DFT results

Task: estimate the DFT-r2SCAN result for S impurity at the hcp Ru (112̄4)[11̄00] symmetric tilt GB (interstitial, 1.55 solute atoms per nm²).
Answer: smallest distance between an sulfur atom and any ruthenium atom 2.23 Å, net atomic charge of the S solute from Bader analysis -0.62 e and dilation normal to the GB plane relative to the clean GB 0.13 Å